DFT results

Task: estimate the r²SCAN+rVV10 result for Ga2TeSe in P3m1 (remark: doubtful: it includes the strain energy of another functional's geometry).
Answer: energy relative to the P-6m2 order with 30% unlike pairs 0.210 meV/atom